Computed values

Formula, Space group, System, Functional, Result
rhombohedral KLiTlSb(112̄0) slab, "R3m, no. 160", 7.1 Å film, HSE12, calculated band-gap energy 0.8 eV
monoclinic Co₃PtPd₂(100) slab, "C2/m, no. 12", 16.4 Å film, r²SCAN+rVV10, net spin moment 1.2 Bohr magnetons per atom